Computed values

When MoZn₂Al in P4/mmm (+3% shear, axes [100] and [001]) is calculated with OFR2, the density of states within about 0.2 eV of the Fermi level is 0.613 states/eV per atom, the mean Fermi velocity is 3.466 10⁵ m/s, the energy relative to the unstrained cell is 4.263 meV/atom and the shear stress is 3.169 GPa.
When TiRh3 in Pm-3m is calculated with AM05, the density of states within about 0.2 eV of the Fermi level is 0.961 states/eV per atom and the mean Fermi velocity is 3.930 10⁵ m/s.
When HfTi₂Mo in Immm is calculated with LDA, the density of states within about 0.2 eV of the Fermi level is 1.167 states/eV per atom and the mean Fermi velocity is 2.937 10⁵ m/s.
We ran TPSS on AgAl in P4₂/mmc and found that its density of states within about 0.2 eV of the Fermi level is 0.310 states/eV per atom.
We ran r2SCAN+rVV10 on 1T-MoTe2 in P-3m1 and found that its density of states within about 0.2 eV of the Fermi level is 0.356 states/eV per atom, its mean Fermi velocity is 3.311 10⁵ m/s and its energy relative to the trigonal prismatic (2H) structure is 189.8 meV/atom.
We ran LAK on Ta₄WCr in P4/mmm and found that its density of states within about 0.2 eV of the Fermi level is 1.000 states/eV per atom.
When Nb₂Al₃ in P4/m (at the lattice parameters of Zr₂Al₃) is calculated with HSE06, the density of states within about 0.2 eV of the Fermi level is 0.438 states/eV per atom.
When L12 TiIr₃ in Pm3̄m (+1% (111) biaxial strain) is calculated with r2SCAN, the density of states within about 0.2 eV of the Fermi level is 0.667 states/eV per atom, the mean Fermi velocity is 4.804 10⁵ m/s, the energy relative to the unstrained cell is 6.346 meV/atom and the mean in-plane stress, positive in tension is 6.897 GPa.
When ZrRhPdAl in F4̄3m is calculated with r2SCAN+D3(BJ)-ATM, the density of states within about 0.2 eV of the Fermi level is 0.637 states/eV per atom, the mean Fermi velocity is 4.240 10⁵ m/s, the Drude plasma energy (mean over directions) is 4.321 eV and the resistivity times mean free path, ρλ (mean over directions) is 11.43 10⁻¹⁶ Ω m².
When Ag4Al in Immm (at 10 GPa) is calculated with r2SCAN, the density of states within about 0.2 eV of the Fermi level is 0.221 states/eV per atom.
We ran LDA (VWN) on beta1-Cu₃Al and found that its density of states within about 0.2 eV of the Fermi level is 0.268 states/eV per atom and its mean Fermi velocity is 11.76 10⁵ m/s.
When In₃PAs₂ in I4/mmm is calculated with LAK, the density of states within about 0.2 eV of the Fermi level is 0.486 states/eV per atom.
We ran PBEsol on Sr₂Ru₂NiIrAs₄ in C222 (-3.6% (010) biaxial strain) and found that its density of states within about 0.2 eV of the Fermi level is 0.472 states/eV per atom, its energy relative to the unstrained cell is 25.02 meV/atom and its mean in-plane stress, positive in tension is -6.160 GPa.
We ran MS-B86bl on ordered Mg₀.₇₅Cd₀.₂₅ in Pm3̄m and found that its density of states within about 0.2 eV of the Fermi level is 0.411 states/eV per atom.
We ran v2-sregTM on Cs₂WOCl₅ in I4mm and found that its density of states within about 0.2 eV of the Fermi level is 0.494 states/eV per atom.
When ZrAl₂Mn₃ in P4/mmm is calculated with r2SCAN+rVV10, the density of states within about 0.2 eV of the Fermi level is 0.610 states/eV per atom, the spin polarisation near the Fermi level is -31.28 % and the largest spin moment on one atom is 3.570 μB.
We ran PBEsol on W₃Ru₅ in P6̄m2 and found that its density of states within about 0.2 eV of the Fermi level is 0.881 states/eV per atom, its shear modulus (Hill average) is 142.5 GPa, its Young's modulus (Hill average) is 373.6 GPa, its elastic constant C11 is 515.3 GPa, its elastic constant C12 is 267.7 GPa and its elastic constant C13 is 195.4 GPa.
We ran r2SCAN+SOC on Zr₂Cd in I4/mmm and found that its density of states within about 0.2 eV of the Fermi level is 0.866 states/eV per atom and its mean Fermi velocity is 3.352 10⁵ m/s.
When Pt₂Ag in I4/mmm is calculated with PBEsol, the density of states within about 0.2 eV of the Fermi level is 1.200 states/eV per atom, the mean Fermi velocity is 3.341 10⁵ m/s, the Drude plasma energy (mean over directions) is 6.022 eV, the Drude plasma energy (in the basal plane) is 6.649 eV, the Drude plasma energy (along c) is 4.514 eV and the resistivity times mean free path, ρλ (mean over directions) is 6.434 10⁻¹⁶ Ω m².
When NbCo₃Al₂ in P4/mmm (at a pressure of 20 GPa) is calculated with HSE06, the density of states within about 0.2 eV of the Fermi level is 0.290 states/eV per atom.
We ran HSE12s on MgLuCu3Ag in R3m and found that its density of states within about 0.2 eV of the Fermi level is 0.403 states/eV per atom.
We ran rSCAN on Mg₂TiGa in P4/mmm and found that its density of states within about 0.2 eV of the Fermi level is 0.546 states/eV per atom and its mean Fermi velocity is 3.745 10⁵ m/s.
We ran r2SCAN+SOC on L21 FeCo₂Ge and found that its density of states within about 0.2 eV of the Fermi level is 0.155 states/eV per atom, its largest spin moment on one atom is 3.109 μB and its largest orbital moment on one atom, in size is 0.041 μB.
We ran LDA on BaPdGe₃ in I4mm (-3% strain along [110], no Poisson relaxation) and found that its density of states within about 0.2 eV of the Fermi level is 0.350 states/eV per atom, its energy relative to the unstrained cell is 8.688 meV/atom and its uniaxial stress, positive in tension is -4.585 GPa.
We ran PBEsol on Hf₂TiCN in R3m and found that its density of states within about 0.2 eV of the Fermi level is 0.673 states/eV per atom, its Drude plasma energy (mean over directions) is 3.023 eV, its Drude plasma energy (in the basal plane) is 3.164 eV, its Drude plasma energy (along c) is 2.722 eV, its resistivity times mean free path, ρλ (mean over directions) is 12.64 10⁻¹⁶ Ω m² and its resistivity times mean free path, ρλ (in the basal plane) is 11.86 10⁻¹⁶ Ω m².
We ran r2SCAN+SOC on Hf₆CNO in P312 and found that its density of states within about 0.2 eV of the Fermi level is 0.600 states/eV per atom.
When NiCu in Pm3̄m is calculated with PBEsol+SOC, the density of states within about 0.2 eV of the Fermi level is 1.553 states/eV per atom, the largest spin moment on one atom is 0.203 μB and the largest orbital moment on one atom, in size is 0.026 μB.
We ran vdW-DF2 on Li₃IrO₄ in Cmmm (remark: not the ground state) and found that its density of states within about 0.2 eV of the Fermi level is 0.159 states/eV per atom, its spin polarisation near the Fermi level is -53.33 % and its largest spin moment on one atom is 0.926 μB.
When ZrAuAl in P6₃/mmc (uniaxial strain ε = -3% along [112̄0]) is calculated with r2SCAN, the density of states within about 0.2 eV of the Fermi level is 0.510 states/eV per atom, the energy relative to the unstrained cell is 9.363 meV/atom and the uniaxial stress, positive in tension is -5.863 GPa.
When Ru₂TaNbN₄ in P3m1 (at the lattice parameters of Ti₂TaNbN₄) is calculated with rSCAN, the density of states within about 0.2 eV of the Fermi level is 0.483 states/eV per atom.
When Ga₄AlN₄As in R3m is calculated with PBEsol, the density of states within about 0.2 eV of the Fermi level is 0.127 states/eV per atom.
We ran LDA on YNiRh in P-6m2 (remark: doubtful: the average over energy may be far from the value at the Fermi level itself, and can even change the other way) and found that its density of states within about 0.2 eV of the Fermi level is 0.518 states/eV per atom.